Simulation summary

We ran DFT-r2SCAN on Hf3SnO8 in P2 and found that its lattice thermal conductivity along a at 300 K by the Boltzmann equation in r2SCAN is 13.01 W/(m K), its lattice thermal conductivity along b at 300 K by the Boltzmann equation in r2SCAN is 8.49 W/(m K), its lattice thermal conductivity along c at 300 K by the Boltzmann equation in r2SCAN is 12.74 W/(m K), its free path beyond which half of the heat is carried at 300 K by the Boltzmann equation in r2SCAN is 58.7 nm, its mean lattice thermal conductivity with one isotope of each element at 300 K by the Boltzmann equation in r2SCAN is 11.48 W/(m K) and its share of the heat-carrying phonons' scattering that is by four-phonon collisions at 300 K by the Boltzmann equation in r2SCAN is 2.8 %.
We ran DFT-r2SCAN on InAlO3 in C2/m and found that its lattice thermal conductivity along a at 300 K by the Boltzmann equation in r2SCAN is 13.91 W/(m K), its lattice thermal conductivity along b at 300 K by the Boltzmann equation in r2SCAN is 33.30 W/(m K), its lattice thermal conductivity along c at 300 K by the Boltzmann equation in r2SCAN is 21.90 W/(m K), its free path beyond which half of the heat is carried at 300 K by the Boltzmann equation in r2SCAN is 102.7 nm, its mean lattice thermal conductivity with one isotope of each element at 300 K by the Boltzmann equation in r2SCAN is 23.14 W/(m K) and its share of the heat-carrying phonons' scattering that is by four-phonon collisions at 300 K by the Boltzmann equation in r2SCAN is 4.3 %.
When Nb2O5 (amorphous) is measured, the thermal conductivity is 1.1 W/(m K) (film, 298 K, after heating to 500 C, picosecond thermoreflectance). We ran DFT-r2SCAN on B-Nb₂O₅ in C2/c, no. 15 and found that its lattice thermal conductivity along a at 300 K by the Boltzmann equation in r2SCAN is 6.76 W/(m K), its lattice thermal conductivity along b at 300 K by the Boltzmann equation in r2SCAN is 7.35 W/(m K), its lattice thermal conductivity along c at 300 K by the Boltzmann equation in r2SCAN is 7.67 W/(m K), its free path beyond which half of the heat is carried at 300 K by the Boltzmann equation in r2SCAN is 31.0 nm, its mean lattice thermal conductivity with one isotope of each element at 300 K by the Boltzmann equation in r2SCAN is 7.06 W/(m K) and its share of the heat-carrying phonons' scattering that is by four-phonon collisions at 300 K by the Boltzmann equation in r2SCAN is 5.0 %.
When Ge2SiAs in R-3m is calculated with r2SCAN+D4, the lattice thermal conductivity along a at 300 K by the Boltzmann equation in r2SCAN is 37.29 W/(m K), the lattice thermal conductivity along b at 300 K by the Boltzmann equation in r2SCAN is 37.29 W/(m K), the lattice thermal conductivity along c at 300 K by the Boltzmann equation in r2SCAN is 3.81 W/(m K), the share of the heat-carrying phonons' scattering that is by four-phonon collisions at 300 K by the Boltzmann equation in r2SCAN is 5.8 %, the free path beyond which half of the heat is carried at 300 K by the Boltzmann equation in r2SCAN is 96.4 nm and the mean lattice thermal conductivity with one isotope of each element at 300 K by the Boltzmann equation in r2SCAN is 29.47 W/(m K).
We ran DFT-r2SCAN on SnGe₂Si in I-42d, no. 122 and found that its lattice thermal conductivity along a at 300 K by the Boltzmann equation in r2SCAN is 30.38 W/(m K), its lattice thermal conductivity along b at 300 K by the Boltzmann equation in r2SCAN is 30.38 W/(m K), its lattice thermal conductivity along c at 300 K by the Boltzmann equation in r2SCAN is 25.97 W/(m K), its free path beyond which half of the heat is carried at 300 K by the Boltzmann equation in r2SCAN is 404.7 nm, its mean lattice thermal conductivity with one isotope of each element at 300 K by the Boltzmann equation in r2SCAN is 33.14 W/(m K) and its share of the heat-carrying phonons' scattering that is by four-phonon collisions at 300 K by the Boltzmann equation in r2SCAN is 9.1 %.
We ran r2SCAN+rVV10 on KTlGa₂Te₃ in C2/m, no. 12 and found that its lattice thermal conductivity along a at 300 K by the Boltzmann equation in r2SCAN is 0.69 W/(m K), its lattice thermal conductivity along b at 300 K by the Boltzmann equation in r2SCAN is 0.50 W/(m K), its lattice thermal conductivity along c at 300 K by the Boltzmann equation in r2SCAN is 0.45 W/(m K), its free path beyond which half of the heat is carried at 300 K by the Boltzmann equation in r2SCAN is 8.5 nm, its mean lattice thermal conductivity with one isotope of each element at 300 K by the Boltzmann equation in r2SCAN is 0.53 W/(m K) and its share of the heat-carrying phonons' scattering that is by four-phonon collisions at 300 K by the Boltzmann equation in r2SCAN is 21.8 %.
We ran r2SCAN+rVV10 on LiAuGa₂Te₄ in I-4, no. 82 and found that its lattice thermal conductivity along a at 300 K by the Boltzmann equation in r2SCAN is 0.72 W/(m K), its lattice thermal conductivity along b at 300 K by the Boltzmann equation in r2SCAN is 0.72 W/(m K), its lattice thermal conductivity along c at 300 K by the Boltzmann equation in r2SCAN is 0.57 W/(m K), its free path beyond which half of the heat is carried at 300 K by the Boltzmann equation in r2SCAN is 6.6 nm, its mean lattice thermal conductivity with one isotope of each element at 300 K by the Boltzmann equation in r2SCAN is 0.67 W/(m K) and its share of the heat-carrying phonons' scattering that is by four-phonon collisions at 300 K by the Boltzmann equation in r2SCAN is 30.1 %.
When GdLuO3 in Pba2 is calculated with DFT-r2SCAN (remark: without scattering by spins), the lattice thermal conductivity along a at 300 K by the Boltzmann equation in r2SCAN is 10.08 W/(m K), the lattice thermal conductivity along b at 300 K by the Boltzmann equation in r2SCAN is 10.05 W/(m K), the lattice thermal conductivity along c at 300 K by the Boltzmann equation in r2SCAN is 10.06 W/(m K), the mean lattice thermal conductivity with one isotope of each element at 300 K by the Boltzmann equation in r2SCAN is 10.14 W/(m K) and the lattice thermal conductivity in its best direction at 300 K by the Boltzmann equation in r2SCAN is 10.08 W/(m K).